r2SCAN predicts that antiperovskite Mn4N (Pm-3m) has a net magnetization of 1.16 Bohr magnetons per atom. When Mn4N (Pm-3m) is measured, the saturation moment per atom is 0.24 μB (0 K, magnetization). r2SCAN+U gives SrCaCrNbO6 (Pc) a net magnetization of 0.00 Bohr magnetons per atom. r2SCAN+U gives monoclinic NiCaF₅ (C2/c, monoclinic) a net magnetization of 0.00 Bohr magnetons per atom. r2SCAN+U gives La2NiSnO6 (P21/c) a net magnetization of 0.00 Bohr magnetons per atom. r2SCAN+U predicts that rhombohedral CaNi₃C₄O₁₂ (R32, rhombohedral) has a net magnetization of 0.10 Bohr magnetons per atom. r2SCAN predicts that double perovskite RuLa₂LiO₆ has a net magnetization of 0.00 Bohr magnetons per atom. r2SCAN+U gives Co3Cr4(PO4)6 (P-1) a net magnetization of 0.00 Bohr magnetons per atom. r2SCAN predicts that orthorhombic Cr₂C (Pnnm, orthorhombic) has a net magnetization of 0.00 Bohr magnetons per atom.